Simulation summary

We ran r2SCAN on Gd₂Cu₂In in P4/mbm and found that its density of states within about 0.2 eV of the Fermi energy is 0.522 states/eV per atom, its G_VRH is 36.31 GPa, its Young's modulus E in the Hill approximation is 93.73 GPa, its elastic stiffness coefficient c11 is 113.3 GPa, its elastic stiffness coefficient c12 is 52.07 GPa and its elastic stiffness coefficient c13 is 61.01 GPa.